DFT results

Within optB88-vdW//rev-vdW-DF2, cyclo[C(CHCH₃)CHCHCHCH](ads) on Ni₂Al₃(101̄1), Al-terminated (remark: the same calculation in rev-vdW-DF2 missed its lab check on binding energies) is found to have an adsorption free energy in the harmonic approximation at 200 °C and 10 Pa of -1.47 eV, an adsorption free energy in the harmonic approximation at 300 °C and 10 Pa of -1.18 eV and an adsorption free energy in the harmonic approximation at 400 °C and 10 Pa of -0.89 eV.
CHCCHCO/RuAl(110) with mixed Al/Ru termination was studied in rev-vdW-DF2 (remark: this method missed its lab check on binding energies), where its adsorption free energy in the harmonic approximation at 200 °C and 10 Pa equals -2.78 eV, its adsorption free energy in the harmonic approximation at 300 °C and 10 Pa equals -2.46 eV and its adsorption free energy in the harmonic approximation at 400 °C and 10 Pa equals -2.14 eV.
CH₃CCH adsorbed on the Al/Cu-terminated (101) surface of θ-CuAl₂ was studied in RPBE//rev-vdW-DF2 (remark: the same calculation in rev-vdW-DF2 missed its lab check on binding energies), where its adsorption free energy in the harmonic approximation at 200 °C and 10 Pa equals 0.09 eV, its adsorption free energy in the harmonic approximation at 300 °C and 10 Pa equals 0.35 eV and its adsorption free energy in the harmonic approximation at 400 °C and 10 Pa equals 0.61 eV.
Within rev-vdW-DF2, H₂O adsorbate on Al/Cu-terminated η2-CuAl(001) slab (axes b < c < a) (remark: this method missed its lab check on binding energies) is found to have an adsorption free energy in the harmonic approximation at 200 °C and 10 Pa of 0.36 eV, an adsorption free energy in the harmonic approximation at 300 °C and 10 Pa of 0.58 eV and an adsorption free energy in the harmonic approximation at 400 °C and 10 Pa of 0.80 eV.
Within rev-vdW-DF2, Ti(C₆H₆)₂/Ti₅Si₃(0001) with mixed Si/Ti termination (remark: this method missed its lab check on binding energies) is found to have an adsorption free energy in the harmonic approximation at 200 °C and 10 Pa of -1.15 eV, an adsorption free energy in the harmonic approximation at 300 °C and 10 Pa of -0.85 eV and an adsorption free energy in the harmonic approximation at 400 °C and 10 Pa of -0.55 eV.
Ru(chd)(CO)3 adsorbed on Ru/Si-terminated CsCl-type RuSi(110) (chd: 1,3-cyclohexadiene) was studied in rev-vdW-DF2 (remark: this method missed its lab check on binding energies), where its adsorption free energy in the harmonic approximation at 200 °C and 10 Pa equals -0.33 eV, its adsorption free energy in the harmonic approximation at 300 °C and 10 Pa equals -0.02 eV and its adsorption free energy in the harmonic approximation at 400 °C and 10 Pa equals 0.28 eV.
Within optB88-vdW//rev-vdW-DF2, Mo(PF3)6 adsorbed on Mo/Si-terminated tetragonal MoSi2(110) (remark: the same calculation in rev-vdW-DF2 missed its lab check on binding energies) is found to have an adsorption free energy in the harmonic approximation at 200 °C and 10 Pa of 0.60 eV, an adsorption free energy in the harmonic approximation at 300 °C and 10 Pa of 0.87 eV and an adsorption free energy in the harmonic approximation at 400 °C and 10 Pa of 1.15 eV.
Within r2SCAN+rVV10//rev-vdW-DF2, Ni(CH2CHCH2)Cp adsorbed on Al-terminated NiAl(100) (remark: the same calculation in rev-vdW-DF2 missed its lab check on binding energies) is found to have an adsorption free energy in the harmonic approximation at 200 °C and 10 Pa of -2.56 eV, an adsorption free energy in the harmonic approximation at 300 °C and 10 Pa of -2.26 eV and an adsorption free energy in the harmonic approximation at 400 °C and 10 Pa of -1.97 eV.
Within RPBE//rev-vdW-DF2, CH₂CO adsorbed on the Rh(100) surface (remark: the same calculation in rev-vdW-DF2 missed its lab check on binding energies) is found to have an adsorption free energy in the harmonic approximation at 200 °C and 10 Pa of 0.16 eV, an adsorption free energy in the harmonic approximation at 300 °C and 10 Pa of 0.44 eV and an adsorption free energy in the harmonic approximation at 400 °C and 10 Pa of 0.72 eV.
Within rev-vdW-DF2, the C₂H₂–TiSi₂(131) adsorption system (Strukturbericht C54 substrate, Si/Ti termination, Miller indices in the a < b < c setting) (remark: this method missed its lab check on binding energies) is found to have an adsorption free energy in the harmonic approximation at 200 °C and 10 Pa of -1.60 eV, an adsorption free energy in the harmonic approximation at 300 °C and 10 Pa of -1.34 eV and an adsorption free energy in the harmonic approximation at 400 °C and 10 Pa of -1.08 eV.
Within r2SCAN+rVV10//rev-vdW-DF2, C₂H₄ adsorbed on the Ir(100) surface (remark: the same calculation in rev-vdW-DF2 missed its lab check on binding energies) is found to have an adsorption free energy in the harmonic approximation at 200 °C and 10 Pa of -0.70 eV, an adsorption free energy in the harmonic approximation at 300 °C and 10 Pa of -0.45 eV and an adsorption free energy in the harmonic approximation at 400 °C and 10 Pa of -0.20 eV.
SiBrI₃ on the Si-terminated ZrSi₂(021) surface (axes c < a < b) was studied in r2SCAN+rVV10//rev-vdW-DF2 (remark: the same calculation in rev-vdW-DF2 missed its lab check on binding energies; an adsorbed state has a lower form, perhaps behind a barrier; some starts fell apart, so it may be short-lived), where its adsorption free energy in the harmonic approximation at 200 °C and 10 Pa equals 0.58 eV, its adsorption free energy in the harmonic approximation at 300 °C and 10 Pa equals 0.83 eV and its adsorption free energy in the harmonic approximation at 400 °C and 10 Pa equals 1.08 eV.
Within rev-vdW-DF2, ScCp3 adsorbed on Sc/Si-terminated ScSi(010) (axes c < a < b) (remark: this method missed its lab check on binding energies; an adsorbate's ring lies on the surface, and has nearly left its metal) is found to have an adsorption free energy in the harmonic approximation at 200 °C and 10 Pa of -0.63 eV, an adsorption free energy in the harmonic approximation at 300 °C and 10 Pa of -0.34 eV and an adsorption free energy in the harmonic approximation at 400 °C and 10 Pa of -0.06 eV.
SiH2I2 adsorbed on Si-terminated Mo5Si3(110) was studied in optB88-vdW//rev-vdW-DF2 (remark: the same calculation in rev-vdW-DF2 missed its lab check on binding energies; some starts fell apart, so it may be short-lived), where its adsorption free energy in the harmonic approximation at 200 °C and 10 Pa equals -0.62 eV, its adsorption free energy in the harmonic approximation at 300 °C and 10 Pa equals -0.35 eV and its adsorption free energy in the harmonic approximation at 400 °C and 10 Pa equals -0.08 eV.
Within rev-vdW-DF2, Al(C2H5)2Cp adsorbed on Al-terminated D023-ZrAl3(110) (remark: this method missed its lab check on binding energies; some starts fell apart, so it may be short-lived) is found to have an adsorption free energy in the harmonic approximation at 200 °C and 10 Pa of 0.02 eV, an adsorption free energy in the harmonic approximation at 300 °C and 10 Pa of 0.32 eV and an adsorption free energy in the harmonic approximation at 400 °C and 10 Pa of 0.62 eV.
Within rev-vdW-DF2, cyclo-C(CCH₂)CHCHCHCH/CoSi₂(110) (Co/Si termination) (remark: this method missed its lab check on binding energies) is found to have an adsorption free energy in the harmonic approximation at 200 °C and 10 Pa of -1.42 eV, an adsorption free energy in the harmonic approximation at 300 °C and 10 Pa of -1.09 eV and an adsorption free energy in the harmonic approximation at 400 °C and 10 Pa of -0.77 eV.
Si(CH3)3(OH) adsorbed on W(110) was studied in rev-vdW-DF2 (remark: this method missed its lab check on binding energies), where its adsorption free energy in the harmonic approximation at 200 °C and 10 Pa equals 0.22 eV, its adsorption free energy in the harmonic approximation at 300 °C and 10 Pa equals 0.47 eV and its adsorption free energy in the harmonic approximation at 400 °C and 10 Pa equals 0.72 eV.
Al(CH3CH(CH2)CH3)2(Me-amd) adsorbed on Al/Sc-terminated Al3Sc(111) (Me-amd: N,N'-dimethylacetamidinate) was studied in optB88-vdW//rev-vdW-DF2 (remark: the same calculation in rev-vdW-DF2 missed its lab check on binding energies), where its adsorption free energy in the harmonic approximation at 200 °C and 10 Pa equals -0.04 eV and its adsorption free energy in the harmonic approximation at 300 °C and 10 Pa equals 0.30 eV.
Within optB88-vdW//rev-vdW-DF2, CH₃CH₂CH₃ adsorbed on the Pt(111) surface (remark: the same calculation in rev-vdW-DF2 missed its lab check on binding energies) is found to have an adsorption free energy in the harmonic approximation at 200 °C and 10 Pa of 0.56 eV, an adsorption free energy in the harmonic approximation at 300 °C and 10 Pa of 0.78 eV and an adsorption free energy in the harmonic approximation at 400 °C and 10 Pa of 0.99 eV.